Simulation summary

| Formula | Symmetry | System | Method | Remark | Valence band maximum below the vacuum level [eV] |
|---|---|---|---|---|---|
| Nd(ClO4)3 (neodymium perchlorate) | P6_3/m | (11-20) facet, top layer O, then 2 O, half a plane of Cl2O2, 2 O, Cl, 2 O and Cl, from the bulk band edges | r2SCAN | 4f levels left out | 9.30 |
| C12H12Cl4Cu2N6 | C2/c | (1 1 0) facet, top layer H, then H (out of CH2), N, H, CH (out of CH2), C and 2 C, from the bulk band edges | HSE06 | - | 6.12 |
| SrNi2(PO4)2 | P-1 | (001) surface, ending in Sr over 2 O, from the bulk band edges | HSE06 | - | 5.55 |
| ErO(OH) (erbium oxyhydroxide) | P2_1/m | (1 0 0) facet, top layer H, then 2 O, from the bulk band edges | r2SCAN | 4f levels left out | 5.38 |
| Cr2Bi6O15 | Ccc2 | (1 0 0) facet, top layer half a plane of O, then O, from the bulk band edges | r2SCAN | - | 6.94 |
| half-Heusler RhTiSb | - | (1 1 1) facet, top layer Ti, then Rh, from the bulk band edges | HSE06 | - | 4.21 |
| CdAg2GeS4 | Pna2_1 | (1 0 0) facet, top layer AgCdS2, then GeS, from the bulk band edges | r2SCAN | - | 6.08 |
| beta-Ge3N4 | P63/m | (10-10) surface, ending in Ge over N, from the bulk band edges | r2SCAN | - | 6.05 |
| CuSeO4 (copper selenate) | P2_1/m | (1 0 -1) facet, top layer half a plane of Cu, then O, from the bulk band edges | HSE06 | - | 8.87 |
| Cu2BeSiSe4 | I-42m | (101) surface, ending in half a plane of Be over Se, from the bulk band edges | HSE06 | - | 5.82 |
| GdLiCl4 | I4_1/a | (1 0 1) facet, top layer Cl, then Li, from the bulk band edges | HSE06 | - | 8.76 |
| Mn2La2O3Se2 | I4/mmm | (0 0 1) facet, top layer half a plane of Se, then La, from the bulk band edges | HSE06 | - | 5.94 |
| GaInAg2Se4 | I-4 | (1 1 0) facet, top layer Se, then AgIn, from the bulk band edges | r²SCAN+rVV10 | - | 5.64 |
| Bi2GeS4 | Pnma | (100) surface, ending in S over Ge, from the bulk band edges | r²SCAN+rVV10 | - | 5.62 |
| Zr8Y2O19 | P-4m2 | (0 0 1) facet, top layer O, then Y, from the bulk band edges | r2SCAN | - | 7.80 |
| palmierite-type Nb2Ba3O8 | R-3m | (01-15) facet, top layer O, then 2 O, from the bulk band edges | HSE06 | - | 7.20 |
| Zn4P6N12Se | I-43m | (1 1 0) facet, top layer half a plane of P, then 2 N, from the bulk band edges | HSE06 | - | 7.87 |
| In2S3 (indium sulfide) | R-3c | (01-12) facet, top layer S, then In, from the bulk band edges | r2SCAN | - | 6.42 |
| Ca2GaNbO6 | C2/m | (110) surface, ending in half a plane of Ga over O, from the bulk band edges | HSE06 | - | 6.57 |
| calcite calcium carbonate | - | (0001) facet, top layer half a plane of Ca, then CO3, from the bulk band edges | HSE06 | - | 6.75 |
| Al2BaSi3O4N4 | Cmc2_1 | (1 3 0) facet, top layer AlON2, then Si, from the bulk band edges | r2SCAN | - | 6.01 |
| WTiO4 | P2/m | (0 0 1) facet, top layer O, then Ti, O, O, Ti, O, O and W, from the bulk band edges | r²SCAN+U | - | 6.04 |
| SrSi6N8 | Imm2 | (010) surface, ending in 2 N over N, from the bulk band edges | r2SCAN | - | 6.13 |
| CsEuBr3 (cesium europium bromide) | Pnma | (0 0 1) facet, top layer 2 Br, then Br, from the bulk band edges | r²SCAN+rVV10 | - | 3.48 |
| MgHg2Cd2Se5 | I-4m2 | (001) surface, ending in half a plane of Hg over Se and Cd, from the bulk band edges | r²SCAN+rVV10 | - | 5.56 |
| C7H6NNaO3S2 | P2_12_12_1 | (0 1 2) facet, top layer O (out of NaHOS), then H, H, H, NaHS (out of NaHOS) and HO, from the bulk band edges | HSE06 | - | 6.57 |
| In7S10 | R32 | (11-20) facet, top layer 2 S, then 2 In, from the bulk band edges | r²SCAN+rVV10 | - | 6.87 |
| Ti2In3FeO10 | P2_1 | (1 0 0) facet, top layer O, then O and 2 O, from the bulk band edges | r²SCAN+U | - | 6.68 |
| Cu5YBa2S6 | C2/m | (1 0 0) facet, top layer Ba, then S, from the bulk band edges | HSE06 | - | 3.04 |
| NiCrO4 (nickel chromate) | Cmcm | (1 1 0) facet, top layer O, then Cr and 2 O, from the bulk band edges | r²SCAN+U | - | 9.40 |
| CuLa3O2S3 | Pnma | (1 0 0) facet, top layer S, then LaO, from the bulk band edges | r2SCAN | - | 4.70 |
| InPd2Hf2Sb | I-42d | (0 0 1) facet, top layer 2 Pd, then Hf2InSb, from the bulk band edges | r2SCAN | - | 4.28 |